First-principles data

Q: What does r²SCAN+U give for monoclinic FeNbO4 (space group P2/c)?
A: The lowest zone-centre optical mode frequency is 136 cm-1.

Task: estimate the r²SCAN+rVV10 result for CuCrS2 (space group P63mc).
Answer: lowest zone-centre optical mode frequency 51 cm-1